Relaxed structures from a DFT study of Si on Sb's site at the Al core of the 30° Shockley partial in AlSb (F-43m)

They can include metastable forms and reference structures, such as a clean host or a free molecule. Learned potentials proposed many of the starting structures, and made any amorphous part.

The defect in the dipole's cell (Al288Sb287Si, net moment 1 μB), relaxed in r2SCAN:
576
Lattice="23.3494 -21.4254 1.0394 22.1577 21.4254 -0.9375 0 0 17.4789" pbc="T T T"
Sb 13.609 10.249 -0.399
Al 16.152 11.127 -0.265
Al 31.289 11.137 -0.331
Sb 18.73 6.683 -0.21
Sb 26.31 6.652 -0.17
Al 21.261 7.56 -0.173
Al 28.818 7.552 -0.233
Sb 21.228 10.236 -0.192
Sb 28.786 10.225 -0.242
Al 23.753 11.12 -0.186
Sb 16.18 13.81 -0.24
Sb 23.752 13.797 -0.151
Al 18.72 14.695 -0.162
Al 26.27 14.688 -0.183
Sb 23.876 3.1 -0.083
Al 18.805 4.01 -0.135
Al 26.397 3.973 -0.089
Sb 18.788 17.374 -0.073
Sb 26.295 17.364 -0.101
Al 16.576 0.456 0.049
Al 21.327 18.282 -0.044
Sb 14.119 -0.487 0.136
Sb 21.507 -0.45 0.068
Sb 29.122 -0.439 0.086
Al 24.029 0.428 0.07
Al 14.141 -3.169 0.298
Al 29.286 -3.107 0.272
Sb 31.902 -7.55 0.431
Sb 34.452 -3.907 0.425
Al 11.682 -6.867 0.497
Al 34.436 -6.615 0.528
Sb 11.71 -4.237 0.505
Sb 9.133 -7.633 0.64
Al 6.641 -3.151 0.768
Al 37.016 -3.098 0.894
Sb 6.694 -0.457 0.928
Al 4.245 0.488 1.039
Sb 44.896 -0.462 1.158
Al 42.399 0.452 1.219
Sb 37.231 -0.427 1.321
Sb 4.606 3.144 1.315
Al 7.176 4.014 1.391
Sb 7.235 6.693 1.494
Al 37.6 4.1 1.603
Sb 37.622 6.756 1.649
Al 9.787 7.551 1.702
Sb 12.44 3.074 1.825
Sb 35.086 3.291 1.836
Al 32.574 7.617 1.804
Sb 32.564 10.278 1.83
Al 12.34 11.169 1.762
Sb 14.911 6.682 1.869
Sb 30.085 6.677 1.943
Sb 17.428 10.245 1.934
Sb 10.435 -0.669 1.994
Al 14.97 4.004 1.954
Al 30.129 4 2.023
Sb 22.526 6.667 2.019
Al 17.448 7.567 1.961
Al 25.048 7.551 2.01
Sb 25.01 10.226 1.995
Al 19.962 11.127 1.991
Al 27.527 11.113 1.951
Sb 19.976 13.805 2.026
Sb 27.518 13.785 1.984
Al 22.504 14.696 2.045
Sb 27.653 3.05 2.09
Sb 20.08 3.113 2.072
Al 22.606 3.992 2.091
Sb 22.557 17.373 2.135
Al 25.081 18.282 2.112
Sb 25.35 -0.448 2.239
Al 20.246 0.444 2.249
Sb 17.735 -0.449 2.293
Sb 32.734 -0.441 2.254
Al 12.821 0.448 2.253
Sb 20.403 -18.294 2.384
Al 22.923 -17.385 2.351
Sb 22.992 -14.71 2.436
Al 25.52 -13.815 2.449
Sb 22.934 -4.009 2.378
Al 17.879 -3.122 2.404
Al 25.456 -3.115 2.4
Al 27.914 0.362 2.377
Al 35.088 0.723 2.449
Al 17.977 -13.796 2.499
Sb 17.977 -11.128 2.529
Sb 25.547 -11.139 2.481
Al 20.495 -10.241 2.481
Al 28.079 -10.248 2.531
Sb 20.473 -7.57 2.465
Sb 28.074 -7.571 2.505
Al 15.419 -6.705 2.547
Al 22.994 -6.679 2.45
Sb 15.377 -4.03 2.498
Sb 30.547 -3.98 2.518
Al 30.601 -6.658 2.591
Al 10.397 -3.283 2.617
Al 33.084 -3.092 2.553
Sb 33.161 -11.178 2.691
Al 12.93 -10.287 2.671
Sb 12.919 -7.625 2.708
Sb 35.71 -7.558 2.744
Al 7.87 -6.757 2.839
Sb 7.883 -4.092 2.902
Al 38.26 -6.712 2.974
Al 8.16 0.458 2.998
Sb 38.319 -4.03 3.059
Al 40.882 -3.151 3.16
Sb 3.076 -0.46 3.233
Al 0.584 0.46 3.294
Sb 41.145 -0.477 3.384
Al 38.663 0.431 3.456
Sb 8.5 3.084 3.56
Sb 38.814 3.118 3.737
Al 11.078 3.912 3.943
Sb 11.073 6.617 3.917
Al 36.358 7.611 3.855
Al 33.802 4.177 4.008
Sb 33.82 6.815 3.996
Al 13.609 7.552 4.03
Sb 13.609 10.248 3.973
Al 31.303 11.138 4.035
Al 28.824 7.568 4.132
Sb 28.792 10.24 4.126
Al 16.149 11.134 4.108
Sb 16.17 13.82 4.136
Sb 16.257 3.113 4.18
Sb 31.386 3.081 4.188
Al 18.795 3.999 4.238
Sb 18.724 6.675 4.161
Sb 26.316 6.664 4.191
Al 21.257 7.557 4.197
Sb 21.229 10.234 4.177
Al 23.755 11.122 4.184
Sb 23.764 13.801 4.218
Al 18.711 14.696 4.214
Al 26.285 14.696 4.186
Sb 23.883 3.1 4.28
Al 26.4 3.987 4.253
Sb 18.768 17.375 4.31
Sb 26.339 17.376 4.266
Al 21.305 18.28 4.332
Sb 21.545 -0.452 4.421
Si 29.01 -0.465 4.429
Al 16.412 0.449 4.446
Al 24.058 0.424 4.404
Al 31.286 0.368 4.385
Sb 24.163 -18.288 4.531
Al 26.7 -17.382 4.548
Al 19.161 -17.388 4.588
Sb 26.778 -14.707 4.638
Al 21.735 -13.813 4.63
Sb 24.267 -7.566 4.643
Sb 19.151 -4.017 4.585
Sb 26.762 -3.994 4.591
Al 21.663 -3.123 4.553
Al 29.24 -2.909 4.62
Sb 13.88 -0.469 4.562
Sb 19.215 -14.711 4.668
Al 29.318 -13.82 4.708
Sb 21.753 -11.136 4.663
Sb 29.355 -11.139 4.729
Al 16.716 -10.253 4.726
Al 24.278 -10.241 4.662
Sb 16.696 -7.584 4.717
Al 19.208 -6.688 4.651
Al 26.795 -6.663 4.672
Al 14.098 -3.139 4.672
Sb 14.209 -11.159 4.823
Sb 31.905 -7.556 4.795
Sb 34.463 -3.927 4.798
Al 31.894 -10.249 4.85
Al 11.623 -6.695 4.875
Al 34.441 -6.63 4.898
Sb 11.589 -3.997 4.889
Sb 9.127 -7.618 5.009
Al 6.707 -3.156 5.134
Al 37.035 -3.127 5.237
Sb 6.972 -0.473 5.239
Al 4.443 0.456 5.371
Al 35.006 0.715 5.4
Sb 37.365 -0.467 5.621
Sb 44.811 -0.462 5.552
Al 42.314 0.454 5.625
Sb 4.637 3.129 5.675
Al 7.194 4.005 5.742
Al 37.603 4.085 5.94
Sb 7.246 6.687 5.851
Sb 37.62 6.745 6.018
Sb 35.095 3.259 6.124
Al 9.793 7.551 6.064
Al 12.341 11.171 6.133
Sb 12.4 3.049 6.219
Sb 14.898 6.664 6.244
Al 32.566 7.628 6.209
Sb 32.562 10.286 6.213
Al 14.948 3.979 6.333
Al 30.116 4.009 6.344
Sb 30.079 6.685 6.312
Al 17.44 7.556 6.33
Sb 17.425 10.237 6.301
Al 27.526 11.109 6.323
Al 27.864 0.364 6.423
Sb 20.086 3.113 6.438
Sb 27.639 3.062 6.436
Sb 22.529 6.667 6.387
Al 25.051 7.549 6.375
Sb 25.01 10.223 6.365
Al 19.961 11.121 6.359
Sb 19.979 13.8 6.392
Sb 27.513 13.78 6.361
Al 22.507 14.695 6.41
Sb 32.852 -0.423 6.479
Al 22.611 3.993 6.45
Sb 22.565 17.373 6.493
Al 25.089 18.286 6.466
Sb 17.765 -0.455 6.596
Sb 25.315 -0.451 6.609
Al 20.268 0.444 6.579
Al 22.909 -17.384 6.726
Al 25.45 -3.118 6.743
Sb 20.384 -18.294 6.763
Sb 22.985 -14.709 6.808
Al 25.512 -13.809 6.82
Sb 25.546 -11.133 6.85
Sb 20.468 -7.572 6.84
Al 22.99 -6.683 6.82
Sb 15.379 -4.036 6.839
Sb 22.929 -4.012 6.752
Sb 30.555 -3.966 6.813
Al 17.881 -3.126 6.758
Al 12.668 0.43 6.806
Al 17.974 -13.8 6.867
Sb 17.975 -11.131 6.903
Al 20.493 -10.244 6.853
Al 28.079 -10.243 6.902
Sb 28.078 -7.565 6.868
Al 15.424 -6.709 6.902
Al 30.605 -6.645 6.944
Al 33.091 -3.069 6.908
Al 12.93 -10.29 7.007
Sb 12.922 -7.629 7.002
Sb 33.163 -11.178 7.058
Sb 35.707 -7.558 7.12
Al 7.865 -6.768 7.218
Al 10.372 -3.279 7.193
Sb 7.862 -4.107 7.309
Al 38.25 -6.693 7.352
Sb 38.294 -4.004 7.453
Al 40.856 -3.133 7.538
Sb 3.118 -0.453 7.524
Al 0.62 0.461 7.607
Al 8.002 0.486 7.555
Sb 10.37 -0.661 7.809
Sb 41.008 -0.45 7.786
Al 38.494 0.492 7.923
Sb 8.462 3.115 7.952
Sb 38.771 3.156 8.125
Al 36.355 7.618 8.224
Al 11.056 3.928 8.325
Sb 11.064 6.627 8.29
Sb 13.61 10.249 8.342
Al 33.836 4.056 8.364
Sb 33.847 6.728 8.352
Al 13.605 7.554 8.401
Al 31.289 11.137 8.409
Sb 16.28 3.114 8.547
Sb 31.369 3.13 8.537
Sb 18.731 6.683 8.529
Al 28.817 7.553 8.506
Sb 21.229 10.236 8.548
Sb 28.786 10.226 8.499
Al 16.151 11.133 8.473
Sb 16.177 13.818 8.497
Al 18.806 4.009 8.603
Al 26.394 3.975 8.611
Sb 26.31 6.653 8.561
Al 21.262 7.56 8.565
Al 23.754 11.119 8.554
Sb 23.753 13.796 8.59
Al 18.717 14.7 8.576
Al 26.27 14.687 8.558
Sb 26.296 17.364 8.639
Sb 29.065 -0.452 8.722
Al 31.563 0.466 8.657
Sb 23.874 3.101 8.652
Sb 18.783 17.379 8.663
Al 21.323 18.284 8.693
Sb 21.506 -0.451 8.799
Al 24.026 0.428 8.769
Al 16.578 0.456 8.79
Sb 24.173 -18.289 8.891
Al 26.71 -17.385 8.903
Al 21.651 -3.122 8.922
Sb 14.121 -0.487 8.877
Al 19.138 -17.389 8.964
Sb 19.207 -14.712 9.04
Sb 26.782 -14.709 8.997
Al 21.728 -13.816 9.001
Sb 21.752 -11.141 9.033
Al 24.276 -10.248 9.033
Sb 24.264 -7.574 9.011
Al 19.196 -6.685 9.022
Al 26.792 -6.681 9.038
Sb 19.135 -4.011 8.957
Sb 26.742 -4.009 8.952
Al 14.142 -3.169 9.038
Al 29.274 -3.11 8.988
Al 29.325 -13.83 9.07
Sb 29.357 -11.146 9.094
Al 16.705 -10.252 9.097
Sb 16.68 -7.579 9.09
Sb 14.188 -11.137 9.193
Al 31.894 -10.248 9.216
Sb 31.901 -7.552 9.156
Al 11.682 -6.867 9.237
Sb 11.711 -4.237 9.245
Sb 34.455 -3.914 9.165
Al 34.434 -6.617 9.268
Sb 9.133 -7.633 9.379
Al 6.641 -3.151 9.508
Al 37.013 -3.068 9.64
Sb 6.694 -0.458 9.668
Al 4.245 0.487 9.777
Sb 44.874 -0.458 9.887
Al 42.369 0.452 9.945
Sb 37.173 -0.403 10.082
Sb 4.607 3.144 10.055
Al 7.176 4.014 10.131
Sb 7.235 6.694 10.233
Al 37.566 4.088 10.35
Sb 37.616 6.747 10.39
Al 9.787 7.552 10.44
Al 32.579 7.616 10.546
Al 12.34 11.171 10.502
Sb 12.441 3.075 10.566
Sb 35.064 3.258 10.551
Sb 14.911 6.682 10.609
Sb 32.565 10.277 10.569
Sb 10.436 -0.669 10.735
Al 14.971 4.005 10.694
Sb 30.089 6.676 10.682
Al 25.051 7.546 10.747
Al 17.449 7.568 10.699
Sb 17.427 10.247 10.672
Sb 25.012 10.222 10.735
Al 19.962 11.129 10.729
Al 27.528 11.112 10.693
Sb 27.518 13.784 10.725
Sb 20.082 3.113 10.812
Sb 27.649 3.099 10.815
Al 22.607 3.993 10.825
Al 30.15 3.999 10.754
Sb 22.528 6.667 10.759
Sb 19.974 13.808 10.764
Al 22.503 14.697 10.784
Al 25.079 18.283 10.85
Sb 32.73 -0.455 10.884
Al 27.817 0.426 10.92
Sb 22.554 17.375 10.872
Sb 25.305 -0.459 10.968
Sb 17.742 -0.448 11.034
Al 12.822 0.448 10.993
Al 20.255 0.444 10.986
Sb 20.391 -18.295 11.123
Al 22.914 -17.388 11.088
Sb 22.931 -4.012 11.116
Al 17.881 -3.121 11.143
Al 25.456 -3.129 11.119
Sb 22.987 -14.713 11.175
Al 17.969 -13.8 11.24
Al 25.516 -13.82 11.187
Sb 25.543 -11.144 11.22
Al 20.492 -10.244 11.22
Sb 20.47 -7.572 11.204
Sb 28.069 -7.579 11.239
Al 22.991 -6.684 11.187
Sb 15.379 -4.03 11.237
Sb 30.557 -4.011 11.222
Sb 17.975 -11.131 11.268
Al 28.076 -10.256 11.269
Al 15.42 -6.705 11.287
Al 30.601 -6.685 11.322
Al 33.08 -3.081 11.281
Sb 33.161 -11.176 11.428
Al 12.932 -10.288 11.411
Sb 12.92 -7.625 11.447
Al 10.398 -3.284 11.357
Al 35.043 0.718 11.358
Sb 35.711 -7.557 11.483
Al 7.871 -6.759 11.579
Sb 7.883 -4.093 11.642
Al 38.259 -6.702 11.713
Al 8.159 0.458 11.738
Sb 38.319 -4.021 11.798
Al 40.881 -3.143 11.898
Sb 3.069 -0.459 11.967
Al 0.574 0.461 12.023
Sb 41.142 -0.472 12.121
Al 38.648 0.408 12.213
Sb 8.499 3.084 12.3
Sb 38.798 3.106 12.478
Al 36.361 7.616 12.596
Al 11.078 3.914 12.682
Sb 11.072 6.618 12.656
Sb 33.826 6.817 12.737
Sb 13.609 10.249 12.713
Al 33.859 4.179 12.75
Al 13.608 7.553 12.77
Al 16.149 11.135 12.846
Al 31.306 11.134 12.776
Sb 16.259 3.113 12.919
Sb 31.422 3.104 12.926
Sb 18.725 6.675 12.9
Sb 26.32 6.664 12.933
Al 21.257 7.557 12.936
Al 28.831 7.563 12.874
Sb 21.229 10.235 12.916
Sb 28.795 10.236 12.867
Al 23.756 11.12 12.923
Sb 16.17 13.82 12.872
Al 26.284 14.696 12.925
Sb 23.88 3.105 13.023
Al 18.796 3.999 12.977
Al 26.394 3.988 12.999
Sb 23.763 13.8 12.957
Al 18.71 14.698 12.952
Sb 18.768 17.376 13.047
Sb 26.337 17.377 13.004
Al 31.516 0.409 13.099
Al 21.305 18.281 13.07
Sb 21.549 -0.452 13.165
Sb 29.018 -0.46 13.17
Al 16.416 0.449 13.186
Al 24.059 0.435 13.153
Sb 24.159 -18.288 13.267
Al 19.141 -17.393 13.326
Al 26.697 -17.383 13.285
Sb 19.154 -4.015 13.325
Sb 26.73 -4.02 13.333
Al 21.668 -3.123 13.294
Sb 13.883 -0.468 13.302
Sb 19.211 -14.715 13.406
Sb 26.777 -14.707 13.376
Al 21.73 -13.817 13.368
Al 29.317 -13.821 13.447
Sb 21.749 -11.141 13.402
Al 24.274 -10.25 13.401
Sb 24.258 -7.576 13.382
Al 19.211 -6.687 13.391
Al 26.788 -6.693 13.412
Al 14.099 -3.139 13.411
Al 29.256 -3.122 13.376
Sb 29.356 -11.138 13.468
Al 16.718 -10.25 13.466
Sb 16.698 -7.582 13.456
Sb 31.912 -7.556 13.532
Sb 34.478 -3.908 13.526
Sb 14.212 -11.156 13.563
Al 31.897 -10.25 13.589
Al 11.623 -6.696 13.614
Al 34.445 -6.615 13.633
Sb 11.59 -3.998 13.629
Sb 9.128 -7.621 13.749
Al 6.705 -3.156 13.872
Al 37.059 -3.104 13.987
Sb 6.968 -0.472 13.977
Al 35.108 0.716 13.978
Al 4.437 0.457 14.107
Sb 44.817 -0.461 14.289
Sb 37.429 -0.474 14.424
Al 42.322 0.454 14.359
Sb 4.635 3.129 14.413
Al 7.193 4.005 14.48
Sb 7.246 6.688 14.59
Al 37.602 4.091 14.682
Sb 37.628 6.75 14.757
Al 9.793 7.552 14.804
Sb 35.118 3.234 14.875
Al 12.34 11.174 14.872
Sb 12.399 3.049 14.957
Sb 14.898 6.663 14.983
Al 32.576 7.624 14.951
Sb 17.425 10.237 15.039
Sb 32.564 10.283 14.956
Al 14.948 3.979 15.072
Al 30.15 4.002 15.097
Sb 22.529 6.668 15.127
Sb 30.087 6.679 15.055
Al 25.053 7.545 15.12
Al 17.439 7.556 15.069
Sb 25.011 10.221 15.105
Al 19.96 11.121 15.098
Al 27.526 11.108 15.062
Sb 19.978 13.8 15.13
Sb 27.512 13.779 15.099
Al 22.507 14.695 15.148
Sb 32.969 -0.389 15.244
Sb 20.086 3.114 15.179
Sb 27.649 3.1 15.196
Al 22.61 3.994 15.198
Sb 22.564 17.373 15.232
Al 25.088 18.287 15.205
Sb 17.768 -0.454 15.336
Al 20.273 0.445 15.326
Sb 25.295 -0.459 15.373
Al 27.806 0.428 15.371
Sb 20.382 -18.293 15.497
Al 22.906 -17.384 15.463
Sb 22.985 -14.709 15.546
Sb 22.931 -4.011 15.496
Al 17.882 -3.125 15.498
Al 25.456 -3.128 15.506
Al 12.667 0.429 15.543
Al 17.978 -13.796 15.606
Al 25.513 -13.81 15.56
Sb 17.978 -11.127 15.643
Sb 25.546 -11.134 15.59
Al 20.495 -10.241 15.594
Al 28.08 -10.245 15.642
Sb 20.47 -7.569 15.581
Sb 28.08 -7.567 15.612
Al 15.425 -6.709 15.642
Al 22.992 -6.683 15.564
Sb 15.38 -4.036 15.578
Sb 30.585 -3.986 15.591
Al 33.114 -3.043 15.633
Al 12.932 -10.289 15.747
Sb 12.923 -7.629 15.742
Al 30.616 -6.667 15.691
Sb 33.163 -11.176 15.8
Sb 35.706 -7.553 15.857
Al 10.371 -3.279 15.931
Al 7.865 -6.769 15.957
Sb 7.861 -4.107 16.048
Al 38.255 -6.702 16.095
Sb 38.306 -4.019 16.192
Al 40.864 -3.135 16.281
Sb 3.12 -0.453 16.263
Al 0.622 0.462 16.347
Al 7.999 0.486 16.293
Sb 10.368 -0.661 16.546
Sb 41.063 -0.457 16.544
Al 38.568 0.489 16.65
Sb 8.46 3.115 16.69
Sb 38.789 3.158 16.859
Sb 11.063 6.627 17.029
Al 36.36 7.623 16.959
Al 11.055 3.927 17.064
Al 33.859 4.051 17.085
Sb 33.856 6.725 17.1
Al 13.604 7.554 17.139
Sb 16.278 3.114 17.286
Sb 31.39 3.133 17.3
Al 31.637 0.472 17.409
Sb 24.173 -18.287 17.628
Al 26.71 -17.384 17.642
Al 19.15 -17.385 17.704
Sb 26.783 -14.708 17.737
Al 21.733 -13.813 17.741
Sb 19.136 -4.01 17.697
Sb 26.751 -4.003 17.709
Al 21.652 -3.12 17.667
Sb 19.214 -14.708 17.779
Al 29.325 -13.83 17.81
Sb 21.756 -11.137 17.773
Sb 29.358 -11.144 17.836
Al 16.707 -10.249 17.836
Al 24.28 -10.244 17.773
Sb 16.681 -7.577 17.83
Sb 24.269 -7.569 17.753
Al 19.197 -6.684 17.763
Al 26.798 -6.676 17.783
Sb 14.19 -11.133 17.933
Al 31.895 -10.247 17.96
